When the gas-phase ligand exchange Al(CH3CH(CH3)O)(CH3)2 + GeH4 → AlH(CH3)2 + GeH3OCH(CH3)2 is calculated with PBE0-D3(BJ)//ωB97X-D3(BJ) (remark: not checked against measurements), the reaction enthalpy at 298 K is 120.9 kJ/mol.
We ran ωB97M-V//ωB97X-D3(BJ) on the bimolecular oxidative-addition reaction between RhCl3(g) and PH3(g) producing RhH(PH2)Cl3(g) (remark: this method missed its lab check on transition metals' reaction enthalpies; a ground state's spin is unsure; a species has a lower, rearranged form; the bond is only partly broken in the product) and found that its reaction enthalpy at 298 K is -25.5 kJ/mol, its Gibbs energy of reaction at 100 °C and 1 bar is 29.0 kJ/mol, its Gibbs energy of reaction at 200 °C and 1 bar is 43.7 kJ/mol, its Gibbs energy of reaction at 300 °C and 1 bar is 58.2 kJ/mol and its Gibbs energy of reaction at 400 °C and 1 bar is 72.5 kJ/mol.
When the gas-phase oxidative addition Ir(EtCp)(CO) + HCl → IrH(EtCp)Cl(CO) is calculated with PBE0-D3(BJ)//ωB97X-D3(BJ) (remark: the same calculation in ωB97M-V missed its lab check on transition metals' reaction enthalpies; strong spin-orbit coupling is left out), the reaction enthalpy at 298 K is -242.9 kJ/mol.
When the gas-phase formation of Ta(CH3)(NH2)2Cl2 and CH4 from Ta(CH3)2(NH2)Cl2 and NH3 by protonolysis is calculated with ωB97M-V//ωB97X-D3(BJ) (remark: this method missed its lab check on transition metals' reaction enthalpies), the reaction enthalpy at 298 K is -106.5 kJ/mol, the Gibbs energy of reaction at 100 °C and 1 bar is -101.7 kJ/mol, the Gibbs energy of reaction at 200 °C and 1 bar is -100.8 kJ/mol, the Gibbs energy of reaction at 300 °C and 1 bar is -100.0 kJ/mol and the Gibbs energy of reaction at 400 °C and 1 bar is -99.2 kJ/mol.